Calculated properties

arsenic-tellurium-selenium glass (5 at.% As, 49 at.% Te and 46 at.% Se)
functional: r2SCAN+rVV10
remark: a learned potential made the glass; this method failed its lab check; its conductivities tend to be low
kAF (T = 100 K): 0.130 W/m-K
kAF (T = 150 K): 0.134 W/m-K
kAF (T = 200 K): 0.136 W/m-K
kAF (T = 250 K): 0.137 W/m-K
kAF (T = 400 K): 0.138 W/m-K
kAF (T = 500 K): 0.138 W/m-K

Hf18.5Al9.4Si7O65.1 glass
functional: r2SCAN+rVV10
remark: a learned potential made the glass; this method failed its lab check; its conductivities tend to be low
kAF (T = 600 K): 0.902 W/m-K